DFT results

wurtzite AlN (space group P63mc), S on N's site next to Zr on Al's site, charge +1, spin 1/2, about Cs symmetry, nucleus: Al with 3 N at 1.85 to 1.86 Å and 1 S at 2.20 Å, 3.83 Å from the atom with the most spin | HSE06 (remark: the isotropic part lacks core polarization) | smallest-magnitude principal component of A(²⁷Al): 28.4 MHz | principal ²⁷Al hyperfine coupling of second-largest magnitude: 28.7 MHz | largest-magnitude principal component of A(²⁷Al): 37.0 MHz